Simulation summary

Within r2SCAN+rVV10, the reaction C4H9S* + H* → BuSH at a full inhibitor layer of butanethiol (bound by BuSH + NH2* → C4H9S* + NH3; 3.8 per nm²) on aminated m-HfO$_{2}$(001) with 3.8 bridging NH$_{2}$/nm² and 3.8 bridging OH/nm² (surface cell area 1.06 nm²) (remark: the slab has a lower form) is found to have a transition-state Bader charge of the reacting O atom of -1.27 e, a transition-state Bader charge of the reacting H atom of 0.31 e and a transition-state Bader charge of the reacting S atom of -0.42 e.